Computed values

When wolframite InTaO4 in P2/c (+2% biaxial strain in the (010) plane) is calculated with DFT-r2SCAN, the longest In–X distance (X = first-shell neighbor) is 2.227 Å and the out-of-plane strain normal to (010) is -1.982 %.

When GaInZn2MgO6 in Pm (+1% biaxial strain in the (001) plane) is calculated with DFT-r2SCAN, the longest In–X distance (X = first-shell neighbor) is 2.252 Å and the out-of-plane strain normal to (001) is -0.840 %.

We ran DFT-HSE06 on Ga2In2BAs5 in Cm (+1% uniaxial strain along [100]) and found that its longest In–X distance (X = first-shell neighbor) is 2.651 Å and its avg. transverse strain ε_T is -0.173 %.

We ran DFT-r2SCAN on InYBi2O6 in Pc (+1.2% biaxial strain in the (001) plane) and found that its longest In–X distance (X = first-shell neighbor) is 2.243 Å and its out-of-plane strain normal to (001) is -1.424 %.

We ran DFT-r2SCAN on In5Pt2Hf4 in P2/m (-2.25% biaxial strain in the (001) plane) and found that its longest In–X distance (X = first-shell neighbor) is 3.489 Å and its out-of-plane strain normal to (001) is 2.103 %.

When ordered Hf2In0.5Ga0.5 in Cmmm (+2.4% uniaxial strain along [010]) is calculated with DFT-r2SCAN, the longest In–X distance (X = first-shell neighbor) is 2.981 Å and the avg. transverse strain ε_T is -0.988 %.

We ran DFT-r2SCAN on In2Ni3Te2 in C2/m (+1.5% biaxial strain in the (100) plane) and found that its longest In–X distance (X = first-shell neighbor) is 2.704 Å and its out-of-plane strain normal to (100) is -1.564 %.

When InIrSr2O6 in C2/m (+0.75% biaxial strain in the (001) plane) is calculated with DFT-r2SCAN, the longest In–X distance (X = first-shell neighbor) is 2.146 Å and the out-of-plane strain normal to (001) is -0.853 %.